{"compound": "4H-SiC (P63mc) with Mn on 6.25% of the Si sites (3.0×10²¹ cm⁻³)", "system": "periodic array of neutral dopants, site beside 4 C (quasi-cubic), at the undoped r2SCAN lattice, site symmetry 3m, no spin-orbit coupling", "method": "HSE06 on r2SCAN geometries", "remark": "not checked against measurements; another form is close in energy, and other methods may prefer it", "calculated mean position of the lowest impurity band in the majority spin channel within the gap above E_VBM [eV]": 1.13, "calculated EIB,bottom − EV for the lowest majority-spin impurity band in the gap [eV]": 0.87, "calculated top of the lowest impurity band in the majority-spin channel in the band gap, measured from the valence band maximum [eV]": 2.13, "occupied fraction of the lowest majority-spin defect band in the energy gap [%]": 89, "localization on Mn of the lowest majority-spin impurity band in the gap [%]": 48, "share on Mn's neighbours of the lowest majority-spin impurity band in the gap [%]": 30}
{"compound": "gaseous PH2(NiPr2)", "system": "name: (diisopropylamino)phosphine", "method": "ωB97X-D3(BJ)", "Hirshfeld atomic charge of P [e]": 0.08, "charge from Hirshfeld population analysis on each terminal H bound to the central P [e]": -0.03, "ligand charge (Hirshfeld), diisopropylamido [e]": -0.03}
{"compound": "the reaction Ti(CH3CH(CH3)O)4* → Ti(CH3CH(CH3)O)3* + CH3CH(CH3)O* on Si-terminated C54-TiSi2(111) precovered with 2.8 CH3CH(CH3)O per nm²", "system": "1.82 nm² cell", "method": "optB88-vdW//rev-vdW-DF2", "remark": "the same calculation in rev-vdW-DF2 missed its lab check on clean surfaces' barriers; the surface itself rearranges; the search may have missed a lower arrangement of the layer; it binds differently on the clean surface", "change in transition-state energy from the clean surface, with both energies relative to the gas [eV]": 0.68}
{"compound": "rhombohedral InGaZnO4 (R3m) with Te substituting for 11.1% of the Ga (1.4×10²¹ dopants per cm³)", "system": "layered Ga/Zn ordering, periodically repeated neutral impurities of Cs symmetry, r2SCAN lattice of the pure host crystal, spin-orbit coupling not included", "method": "r²SCAN", "remark": "not checked against measurements; another form is close in energy, and other methods may prefer it", "M_tot per dopant [μB]": 1, "local magnetic moment of Te [μB]": 0.49, "magnetization on the sites adjacent to Te [μB]": 0.26}
{"compound": "the gas-phase protolysis RhF6 + PH3 → Rh(PH2)F5 + HF", "method": "r2SCAN-D4//ωB97X-D3(BJ)", "remark": "the same calculation in ωB97M-V missed its lab check on transition metals' reaction enthalpies; a species has a lower, rearranged form; a species is a high-lying quartet, not what would really form", "ΔrH(298 K) [kJ/mol]": -108.5}
{"compound": "polar orthorhombic (Pca21) ZrO2 with Ge on 6.25% of the cation sites and Ti on 6.25% of the cation sites", "system": "zero stress, one Zr28Ge2Ti2O64 special quasirandom structure (SQS)", "method": "HSE06 on r2SCAN+rVV10 geometries", "remark": "not checked against measurements; the polar phase is strongly distorted", "calculated band gap Eg (counting any defect levels) [eV]": 4.8}
{"compound": "rock-salt PbSe", "system": "interstitial palladium", "method": "DD-RSH-CAM", "remark": "a lower state may be missing; a further charge may be stable; this method missed its lab check", "only thermodynamically stable charge state [e]": 0.00}
{"compound": "GaSb:Si (F-43m, [Si] = 1.1×10²¹ cm⁻³, 6.25% of the Ga sublattice)", "system": "without spin-orbit coupling, r2SCAN+rVV10 cell size and shape kept as before doping, periodically spaced neutral dopants", "method": "LAK on r2SCAN geometries", "remark": "the same calculation in HSE06 missed its lab check", "optical bandgap increase with EF raised rigidly in the undoped host bands to give the same electron count [eV]": 0.619, "optical mass m_opt of the unperturbed host bands filled to the same electron concentration [m_0]": 0.212, "bare plasma frequency ωp of the pristine host under rigid-band n-type doping to the same carrier density [eV]": 2.68}
{"compound": "substitutional carbon (C_O) with additional hydrogen near the a-Al2O3/a-InGaZnO4 heterointerface", "system": "within non-crystalline InGaZnO4, 6.9 Å from interface no. 1", "method": "TASK", "remark": "one site in one model; one charge is only metastable; the glass itself may hold the carrier; includes a wider rearrangement of the stack; an unsure charge correction; its depth differs with its charge; the same calculation in HSE06 missed its lab check", "+5/+4 CTL referenced to the VBM of amorphous InGaZnO4 [eV]": 2.52}
{"compound": "GeS2 glass", "system": "reaction Ge-S + HCl → Ge-Cl + H-S of one molecule with one Ge-S bond, attack on the Ge of an GeS3 unit at one 2.15 Å bond chosen for a low saddle point, leaving S shared by 2 Ge with a bridging angle of 105°", "method": "r2SCAN+rVV10", "remark": "this method missed its lab check on reaction energies; a learned potential made the glass; other bonds change too; the molecule splits at another bond first; includes a settling of the glass itself", "G(products) − G(reactants) at 25 °C with each gas at 1 bar [eV]": -0.77, "G(products) − G(reactants) at 400 °C with each gas at 1 bar [eV]": -0.24, "G(products) − G(reactants) at 900 °C with each gas at 1 bar [eV]": 0.42}
{"compound": "Ge at the Mo/β-Si3N4 coincidence phase boundary, (110) plane of Mo against (0001) plane of β-Si3N4", "system": "Mo-site substitutional solute 1.2 Å off the interface plane, 1 solute per 1.05 nm², 15:2 surface-cell ratio, 19.5° in-plane rotation, Si3N4 under 3.6% and 1.5% strain", "method": "r²SCAN", "remark": "not checked against measurements; an idealized interface, with no sites tried inside the Si3N4", "segregation energy ΔE_seg from a bulk Mo substitutional site (negative if bound) [eV]": -0.65}
{"compound": "oxygen vacancy close to the interface between nitrided SiO2 and Si(001)", "system": "0.1 Å into the amorphous SiO2 from interface 1, site bonded to 2 Si, EF at the VBM of Si, vs. O2 molecules", "method": "HISS", "remark": "one site in one model; not checked against measurements", "E_form(q = 0) [eV]": 5.34}
{"compound": "MgO", "space_group": "Fm-3m", "system": "B on Mg's site next to N on O's site, charge -1, spin 1/2, about Cs symmetry, nucleus: O with 1 B at 1.50 Å and 5 Mg at 2.10 to 2.35 Å, 1.5 Å from the atom with the most spin", "method": "HSE06", "remark": "this charge is never the stable one", "Fermi contact hyperfine coupling a_iso of ¹⁷O [MHz]": -95.1, "¹⁷O anisotropic hfi parameter (A∥ − a)/2 [MHz]": -7.72, "e²qQ/h for ¹⁷O [MHz]": -3.89, "quadrupolar asymmetry parameter ηQ": 0.52, "integrated spin magnetization in the atom's Voronoi volume [electrons]": 0.055, "spin-up minus spin-down s occupation in the atom's PAW sphere [electrons]": 0.010}
{"compound": "reaction Ir(CH2CHCHCH2)(Cp)* → Ir(cyclo[CCHCHCHCH])(CH2CHCHCH2)* + H* on Ir(100)", "method": "RPBE//rev-vdW-DF2", "remark": "the reactant is unbound in this method, so this means little", "activation barrier relative to the adsorbed reactant [eV]": 0.42}
{"compound": "ZnO", "system": "rhodium replacing zinc, charge +1, spin 1, about C3v symmetry, nucleus: Zn with 4 O at 1.96 to 1.97 Å, 3.34 Å from the atom with the most spin, mean of 6 alike", "method": "HSE06", "quadrupole coupling constant of ⁶⁷Zn [MHz]": 6.17, "quadrupolar asymmetry parameter ηQ": 0.21, "integrated spin magnetization in the atom's Voronoi volume [electrons]": 0.006, "p-orbital spin population in the atom's PAW sphere [electrons]": 0.001, "Nd↑ − Nd↓ in the atom's PAW sphere [electrons]": 0.005}
{"compound": "bare NiSi(010), in the setting Pnma, whose b is the shortest axis", "system": "surface Ni atom (bonded to 4 Si, and to I and Hf of the adsorbate; 0.2 Å above the adsorbate-free surface's top heavy atom) beside reacted HfI4 (split into HfI2 (on Ni and Si), I (on Ni) and I (on Si)), coverage 0.89 per nm²", "method": "r2SCAN ΔSCF on r2SCAN+rVV10 geometries", "remark": "its lab check passed, but had no case like this; the thin slab distorts; the surface is metastable, as it has a lower form; other products may be lower", "Ni 2p3/2 chemical shift referenced to the substrate's own Ni 2p3/2 line [eV]": -0.72, "Ni 2p3/2 XPS shift due to initial-state effects, measured from the substrate's own peak [eV]": -0.69, "final-state term of ΔEB(Ni 2p3/2) relative to the substrate peak [eV]": -0.03}
{"compound": "C diffusion along the coincidence interface of Mo(110) with Si-terminated 3C-SiC(111)", "system": "6:5 lattice match, 19.5° rotation, strains of 2.3% and 0.2% in SiC", "method": "r²SCAN", "remark": "this method missed its lab check; an idealized interface", "interstitial C Em ∥ [-111] [eV]": 1.21, "interstitial C Em ∥ [1-12] [eV]": 1.71}
{"compound": "low quartz (SiO2)", "system": "phosphorus–hydrogen defect pair (P_Si–H_i), M_tot = 0 μ_B at q = 0, M_tot = 1 μ_B at q = -1", "method": "HISS", "remark": "one charge is never the lowest (negative U); from an extrapolated curve; such values missed their lab check", "ΔE_rel at q = -1, initial geometry q = 0 [eV]": 3.97}
{"compound": "polar orthorhombic (Pca21) ZrO2 with Sr on 3.12% of the cation sites, compensating vacancies on 1.56% of the O sites and uncompensated vacancies on 3.12% of the O sites", "system": "stress-free, one quasi-random Zr31SrO61 cell", "method": "HSE06", "remark": "not checked against measurements", "mean static dielectric constant at fixed strain": 25.7, "tr(ε∞)/3": 4.98, "low-frequency dielectric constant along [100], the long axis, at constant strain": 21.5, "static dielectric tensor component ε22 at constant strain": 26.4, "static relative permittivity εr along the polar c-axis at constant strain": 29.0}
{"compound": "tetragonal (P42/nmc) ZrO2 with Y on 3.12% of the cation sites and Cl on 1.56% of the anion sites", "system": "stress-free, one quasi-random Zr31YO63Cl cell", "method": "r2SCAN+rVV10", "remark": "this method missed its lab check; the tetragonal cell is distorted, and is tetragonal only on average; the cell is held, and may deform if free", "mean static dielectric constant at fixed strain": 49.6, "lowest eigenvalue of the clamped static dielectric tensor": 19.3, "middle principal static relative permittivity at fixed strain": 61.8, "largest principal static εr at constant strain": 67.7}
{"compound": "Gd-doped antipolar orthorhombic Pbca HfO2 with 12.5% Gd on the cation sites and 3.12% charge-compensating O vacancies on the O sites", "system": "polar-phase (111) in-plane lattice, ε∥ = +2%, this phase in its lowest-energy epitaxial orientation, single quasirandom Hf28Gd4O62 supercell", "method": "r2SCAN+rVV10", "volume per cation [Å³]": 34.61, "σin-plane, mean (+ tensile, − compressive) [GPa]": 5.5}
{"compound": "In-Ga-O in the amorphous phase (In:Ga at. ratio 2:1)", "system": "O atom (bonded to 2 In and 1 Ga at 1.83 to 2.26 Å), no defects, quench #7", "method": "r2SCAN with semicore states", "remark": "such values missed their lab check; a learned potential made the glass", "oxygen-17 quadrupolar coupling C_Q [MHz]": 4.05}
{"compound": "the reaction AlClF2* → AlClF* + F* on Al-terminated NiAl(100)", "method": "r2SCAN+rVV10//rev-vdW-DF2", "remark": "the same calculation in rev-vdW-DF2 missed its lab check", "activation barrier relative to the adsorbed reactant [eV]": 0.58, "transition-state level on the energy profile, with the gas-phase reactant as zero [eV]": -2.50}
{"compound": "excess boron atom in a-Ti35Al15N50", "system": "in one cell, at the highest saddle of the easiest endless path, with nearby atoms N 1.37, Ti 2.00, Ti 2.06, Ti 2.18, Ti 2.40 Å away, without zero-point energy", "method": "r²SCAN", "remark": "not checked against measurements; a most stable site has a host atom moved to another place, and a lower one may have been missed; for H in metallic glasses such barriers are mostly above the measured ones; a learned potential made the glass", "diffusion activation energy ED [eV]": 2.86}